First-principles data

At the dielectric-dependent range-separated hybrid r2SCAN level, Cl_S defect in a free-standing 2H-WS₂ monolayer (remark: such values missed their lab check) shows a (0/+) donor level above the valence band of 1.79 eV, a donor ionization energy (0/+) of 1.13 eV, a defect level ε(+1/0) with respect to the vacuum level of -4.64 eV, an acceptor ionization energy (-/0) of 2.70 eV, a (-/0) acceptor level below the conduction band of 0.23 eV and a defect level ε(0/-1) with respect to the vacuum level of -3.74 eV.